DFT results

Q: What does PBEsol give for a neutral Ce-on-Ba antisite in BaCeN2 (space group P63/mmc) (32-atom cell)?
A: The mean outward shift of the defect site's first shell of neighbours is -0.340 Å and the largest shift of a host atom is 0.340 Å.

Q: What does r²SCAN give for a neutral Mn vacancy ($\mathrm{V_{Mn}}$) (site 1 of 4) in NbMn$_8$Ru$_3$ (space group P3m1) (supercell of 36 atoms)?
A: The mean outward shift of the defect site's first shell of neighbours is -0.040 Å and the largest shift of a host atom is 0.068 Å.

Q: What does r²SCAN give for a neutral Be vacancy ($\mathrm{V_{Be}}$) in LiBeAs (space group P6$_3$mc) (supercell of 72 atoms)?
A: The mean outward shift of the defect site's first shell of neighbours is -0.147 Å and the largest shift of a host atom is 0.534 Å.

Task: estimate the r²SCAN result for a neutral Ni vacancy ($\mathrm{V_{Ni}}$) (site 1 of 2) in PtNi$_2$Ga (space group I$\bar{4}$m2) (supercell of 32 atoms).
Answer: mean outward shift of the defect site's first shell of neighbours -0.019 Å and largest shift of a host atom 0.041 Å

Task: estimate the r²SCAN result for the point defect Vac_W^{×} in Ti2WNbC4 (space group R-3m) (32-atom simulation cell).
Answer: mean outward shift of the defect site's first shell of neighbours 0.042 Å and largest shift of a host atom 0.066 Å

Q: What does r2SCAN+D3(BJ) give for a neutral S vacancy (site 4 of 4) in Zr2TiS4Se2 (space group Cm) (36-atom cell)?
A: The mean outward shift of the defect site's first shell of neighbours is 0.362 Å and the largest shift of a host atom is 0.372 Å.

Task: estimate the r²SCAN result for a neutral Cu vacancy in Mg2IrCuO6 (space group R3) (40-atom cell).
Answer: mean outward shift of the defect site's first shell of neighbours 0.109 Å and largest shift of a host atom 0.133 Å

Task: estimate the r²SCAN result for a neutral In-on-Sc antisite ($\mathrm{In_{Sc}}$) in YSc$_2$InN$_4$ (space group Cmmm) (supercell of 32 atoms).
Answer: mean outward shift of the defect site's first shell of neighbours 0.057 Å and largest shift of a host atom 0.062 Å

Q: What does r2SCAN+rVV10 give for a neutral S vacancy (site 4 of 4) in ZrWMo2S8 (space group P-6m2) (36-atom cell)?
A: The mean outward shift of the defect site's first shell of neighbours is 0.003 Å and the largest shift of a host atom is 0.083 Å.

Q: What does r²SCAN give for a neutral Ta-on-Ni antisite in Ta2Pd9Ni (space group P4/mmm) (48-atom cell)?
A: The mean outward shift of the defect site's first shell of neighbours is -0.015 Å and the largest shift of a host atom is 0.050 Å.

Task: estimate the r²SCAN result for a neutral Ti-on-Mo antisite ($\mathrm{Ti_{Mo}}$) in Ti$_3$MoAl$_2$ (space group P$\bar{3}$m1) (supercell of 54 atoms) (remark: doubtful: a label or description may not fit the structure that was computed).
Answer: mean outward shift of the defect site's first shell of neighbours 0.009 Å

Q: What does r²SCAN give for a neutral Pt-on-Fe antisite ($\mathrm{Pt_{Fe}}$) in Sc$_2$FePt (space group Fm$\bar{3}$m) (supercell of 32 atoms)?
A: The mean outward shift of the defect site's first shell of neighbours is 0.041 Å and the largest shift of a host atom is 0.041 Å.

Q: What does r²SCAN give for a neutral N vacancy (site 8 of 8) in YSc6InN8 (space group R3m) (48-atom cell)?
A: The mean outward shift of the defect site's first shell of neighbours is 0.110 Å and the largest shift of a host atom is 0.114 Å.

Task: estimate the r²SCAN result for a neutral Au vacancy ($\mathrm{V_{Au}}$) in Sr$_2$Au (space group Pnnm) (supercell of 24 atoms).
Answer: mean outward shift of the defect site's first shell of neighbours 0.012 Å and largest shift of a host atom 0.045 Å

Q: What does r²SCAN give for a neutral Au-on-Pt antisite ($\mathrm{Au_{Pt}}$) (next to 2 Au and 10 Pt) in Pt$_3$Au (space group Pmmm) (supercell of 32 atoms)?
A: The mean outward shift of the defect site's first shell of neighbours is 0.021 Å and the largest shift of a host atom is 0.031 Å.

Task: estimate the r2SCAN+D3(BJ) result for a neutral S-on-Te antisite (site 2 of 3) in Nb2W2S5Te3 (space group P3m1) (36-atom cell).
Answer: mean outward shift of the defect site's first shell of neighbours -0.049 Å and largest shift of a host atom 0.065 Å

Task: estimate the r²SCAN result for a neutral Cu vacancy ($\mathrm{V_{Cu}}$) (next to 7 Cu, 1 Ni and 4 Pt) in Pt$_3$NiCu$_4$ (space group Amm2) (supercell of 32 atoms).
Answer: mean outward shift of the defect site's first shell of neighbours -0.023 Å and largest shift of a host atom 0.044 Å

Task: estimate the r²SCAN result for a neutral O vacancy ($\mathrm{V_{O}}$) (3-fold site) in NaAgN$_2$O$_4$ (space group Fdd2) (supercell of 32 atoms).
Answer: mean outward shift of the defect site's first shell of neighbours -0.322 Å and largest shift of a host atom 0.468 Å

Q: What does PBEsol give for a neutral S vacancy ($\mathrm{V_{S}}$) (site 2 of 3) in HgZn$_4$S$_3$Te$_2$ (space group Cm) (supercell of 30 atoms)?
A: The mean outward shift of the defect site's first shell of neighbours is -0.199 Å and the largest shift of a host atom is 0.823 Å.

Q: What does r²SCAN give for a neutral Si vacancy ($\mathrm{V_{Si}}$) (site 1 of 5) in SnSi$_5$CGe$_5$ (space group Pmm2) (supercell of 48 atoms)?
A: The mean outward shift of the defect site's first shell of neighbours is -0.231 Å and the largest shift of a host atom is 0.370 Å.

Q: What does r2SCAN+rVV10 give for a neutral Se-on-W antisite ($\mathrm{Se_{W}}$) in TaWSe$_4$ (space group P$\bar{6}$m2) (supercell of 24 atoms)?
A: The mean outward shift of the defect site's first shell of neighbours is 0.110 Å and the largest shift of a host atom is 0.168 Å.

Task: estimate the r²SCAN result for a neutral Cd vacancy ($\mathrm{V_{Cd}}$) (site 1 of 2) in Cd$_2$AlBiO$_6$ (space group R3) (supercell of 40 atoms).
Answer: mean outward shift of the defect site's first shell of neighbours 0.065 Å and largest shift of a host atom 0.166 Å

Q: What does r²SCAN give for a neutral N vacancy ($\mathrm{V_{N}}$) (next to 1 Ge, 2 Si and 1 Zr) in ZrGe$_2$Si$_3$N$_8$ (space group Imm2) (supercell of 28 atoms)?
A: The mean outward shift of the defect site's first shell of neighbours is -0.099 Å and the largest shift of a host atom is 0.434 Å.

Q: What does r²SCAN give for a neutral Fe vacancy ($\mathrm{V_{Fe}}$) in Fe$_3$GaGe$_2$ (space group P6/mmm) (supercell of 36 atoms)?
A: The mean outward shift of the defect site's first shell of neighbours is -0.041 Å and the largest shift of a host atom is 0.074 Å.

Q: What does HSE06 give for a neutral S vacancy (site 2 of 4) in Zn2SSe (space group Pm) (32-atom cell)?
A: The mean outward shift of the defect site's first shell of neighbours is -0.165 Å and the largest shift of a host atom is 0.615 Å.

Task: estimate the rVV10 result for a neutral Se vacancy ($\mathrm{V_{Se}}$) (site 4 of 5) in In$_6$Ga$_2$Te$_3$Se$_5$ (space group P3m1) (supercell of 48 atoms).
Answer: mean outward shift of the defect site's first shell of neighbours -0.348 Å and largest shift of a host atom 0.349 Å

Task: estimate the PBEsol result for a neutral Cd vacancy ($\mathrm{V_{Cd}}$) in BaCdS$_2$ (space group Pnma) (supercell of 32 atoms) (remark: doubtful: a label or description may not fit the structure that was computed).
Answer: mean outward shift of the defect site's first shell of neighbours 0.032 Å

Q: What does r²SCAN give for a neutral Ir vacancy ($\mathrm{V_{Ir}}$) (next to 9 Ir and 3 Zn) in Ir$_3$Zn (space group P$\bar{6}$m2) (supercell of 36 atoms)?
A: The mean outward shift of the defect site's first shell of neighbours is -0.032 Å and the largest shift of a host atom is 0.067 Å.

Task: estimate the r²SCAN result for a neutral Ni vacancy ($\mathrm{V_{Ni}}$) (next to 4 Al, 4 Cu and 6 Ni) in Ni$_3$CuAl$_2$ (space group P4/mmm) (supercell of 24 atoms).
Answer: mean outward shift of the defect site's first shell of neighbours -0.035 Å and largest shift of a host atom 0.110 Å

Q: What does PBEsol give for a neutral Cu vacancy ($\mathrm{V_{Cu}}$) (next to 2 Ag, 6 Co and 4 Cu) in Co$_3$Ag$_2$Cu$_3$ (space group Cm) (supercell of 24 atoms)?
A: The mean outward shift of the defect site's first shell of neighbours is -0.034 Å and the largest shift of a host atom is 0.096 Å.

Task: estimate the r²SCAN result for a neutral Sn vacancy ($\mathrm{V_{Sn}}$) in Ti$_6$GaSn$_2$ (space group P31m) (supercell of 27 atoms).
Answer: mean outward shift of the defect site's first shell of neighbours -0.061 Å and largest shift of a host atom 0.249 Å

Task: estimate the r²SCAN result for a neutral Te-on-Sn antisite in AgCuSnTe3 (space group P21/m) (24-atom cell).
Answer: mean outward shift of the defect site's first shell of neighbours -0.020 Å and largest shift of a host atom 0.239 Å